ordered MgSe0.25Te0.75 in R3m, (0001) plane strained biaxially by -2.4%, remaining dimensions unchanged; DFT-PBEsol; energy relative to the unstrained cell: 10.34 meV/atom; mean in-plane stress, positive in tension: -2.299 GPa
Mg9InAl2 in P4/mmm; SevenNet-0 (machine-learned potential); lowest optical phonon at the zone centre (negative if imaginary): 50.35 cm⁻¹
MgScCu4 in F-43m; SevenNet-l3i5 (machine-learned potential); bulk modulus: 107 GPa
chalcopyrite ZnGeP2 in I-42d, +3.38% shear strain between [100] and [001]; DFT-PBEsol; energy relative to the unstrained cell: 4.641 meV/atom; shear stress: 2.234 GPa
Ta5Hg in P4/mmm; DFT-r2SCAN (remark: without LO-TO splitting); highest zone-center phonon frequency: 157 cm-1
Al4SnSb in P4/mmm; MACE-MPA-0 (machine-learned potential); shear modulus (Hill average): 7.55 GPa; Young's modulus (Hill average): 21.37 GPa; elastic constant C11: 46.90 GPa; elastic constant C12: 42.19 GPa; elastic constant C13: 35.89 GPa; elastic constant C33: 61.11 GPa
Cr2Mn3Al in P4/mmm, (001) plane strained biaxially by +3%; DFT-PBEsol (remark: without LO-TO splitting); highest zone-center phonon frequency: 379 cm-1
Ag2PbCl4 in C2/m; rev-vdW-DF2; theoretical smallest direct gap: 2.697 eV
ordered Mg0.5Hg0.5Se0.75S0.25 in Pm; PET-OMAD-S (machine-learned potential); transverse speed of sound in a polycrystal: 1.537 km/s; elastic Debye temperature: 173.2 K
Ga4Cd in C2/m; BLYP (remark: doubtful: it relaxed to a cell whose proportions differ from the given one's by over 8%); formation energy: 0.0 eV/atom
MgSe2 in R-3m, (0001) plane strained biaxially by +3.6%; PET-OMat-S (machine-learned potential); volume: 27 Å³/atom
Ru3CuAl2 in P4/mmm; vdW-DF3-opt1; volume: 13 Å³/atom